{"compound": "Mg12FeO13", "space_group": "R-3, No. 148", "method": "r²SCAN+U", "calculated band-gap energy [eV]": 3.3}